DFT results

[PBEsol] L12 TiPt3 (space group Pm-3m), (311) surface, 3.5 Å film: density of states within about 0.2 eV of the Fermi level = 0.929 states/eV per atom
[MACE-MPA-0 (machine-learned potential)] ordered Cu2Si0.5Ge0.5S3 (space group P1): transverse speed of sound in a polycrystal = 2.677 km/s, elastic Debye temperature = 339.0 K
[PBEsol] ZrAuGa (space group P6_3mc): volume = 18 Å³/atom
[GAM] ordered Ga0.4Al0.6As0.6Sb0.4 (space group I-4m2), (1 0 0) slab, 4.2 Å thick film: ionization energy = 4.8 eV
[BLYP] Cs2Ag2TiS4 (space group P42/mcm), Sb substituting for Ti, 1 in 4 (remark: doubtful: it includes the strain energy of another functional's geometry): substitution energy = 5.2 eV
[TPSS] rock salt silver monochloride (space group Fm-3m), (0 0 1) slab, 8.2 Å thick film (remark: doubtful: it includes the strain energy of another functional's geometry): surface energy = 0.1 J/m2
[r2SCAN+SOC] BaZn2Bi2 (space group P-3m1), (10-11) slab, 3.6 Å thick film: ionization energy = 3.6 eV
[PBEsol] CaOBr (space group C2/m) (remark: doubtful: it includes the strain energy of another functional's geometry): energy of formation = -2.1 eV/atom